Calculated properties

free-standing wurtzite (P6_3mc) GaN(0001) slab with 7 cation layers, 2×2 cell, with 3 × (OH⁻ added on the positive face and H⁺ added on the negative face), doped with 1 Al for Ga per 35 Å² cell, dopants in the outermost cation layer at the polarization's positive face | r²SCAN+rVV10 (remark: not checked against measurements) | average effective coordination number (ECN) of aluminum atoms 4.9 | average Al–ligand distance in the first coordination shell 1.924 Å | mean Bader charge q_B of aluminum 2.48 e | average bond vector change in regions remote from the dopants 0.00 Å